[r2SCAN+rVV10] BaAsSe2 [C2]: hole effective mass along a* = 0.47 m_e, m_h* along b = 1.2 m_e, m*_h,∥c = 2.5 m_e
[DFT (r2SCAN)] BaCu4P10 [R3m]: hole effective mass in the ab plane = 0.40 m_e, m*_h,∥c = 0.74 m_e
[DFT (r2SCAN)] K2Ti2O5 [C2/m]: hole eff. mass (22° from ab-plane normal) = 2.8 m_e, hole effective mass m_h* at 5° to the [10−1] axis = 3.8 m_e, m_h* along b = 4.7 m_e
[r2SCAN+rVV10] SbCl3 [Pnma]: m*_h,∥c = 2.3 m_e, hole effective mass along the a axis = 2.6 m_e, m_h* along b = 2.7 m_e
[DFT (r2SCAN)] CsErP4O12 [P2_1/c]: m_h* (4° from a) = 17 m_e, m_h* along b = 42 m_e, hole eff. mass (4° from ab-plane normal) = 46 m_e
[DFT (r2SCAN)] SrRhF6 [R-3]: hole effective mass in the ab plane = 11 m_e, m*_h,∥c = 13 m_e
[r2SCAN+U+rVV10] Na2AgNiBr6 [P1]: hole effective mass at 5° from the c axis = 1.4 m_e, m_h* (5° from a) = 4.0 m_e, hole effective mass at 5° from the normal to the ac plane = 8.0 m_e
[DFT (r2SCAN)] NiAlIO6 [P4_2nm]: hole effective mass in the ab plane = 28 m_e, m*_h,∥c = 15 m_e
[r2SCAN+U] Cd2FeSbO6 [R3]: hole effective mass in the ab plane = 5.4 m_e, m*_h,∥c = 6.5 m_e
[r2SCAN+rVV10] C6H12N2O4 [P21]: m_h* along b = 7.4 m_e, hole eff. mass (8° from ab-plane normal) = 11 m_e, m_h* (8° from a) = 45 m_e
[r2SCAN+rVV10] ErBiI6 [C2]: hole effective mass along a* = 1.1 m_e, m*_h,∥c = 1.7 m_e, m_h* along b = 2.1 m_e
[r2SCAN+rVV10] FrLiMgTe2 [I-4m2]: hole effective mass in the ab plane = 2.4 m_e, m*_h,∥c = 1.5 m_e
[r2SCAN+U] SrMnSi4O10 [P4/ncc]: hole effective mass in the ab plane = 29 m_e
[r2SCAN+rVV10] KTcH2Br8 [P-1]: m_h* (18° from a) = 3.7 m_e, hole effective mass m_h* at 19° to the [1−10] axis = 8.1 m_e
[r2SCAN+rVV10] LiTlOsCl6 [P-31c]: hole effective mass in the ab plane = 15 m_e
[DFT (r2SCAN)] Dy2Cu(SO4)2(TeO3)2 [P-1]: hole effective mass at 11° from the b axis = 47 m_e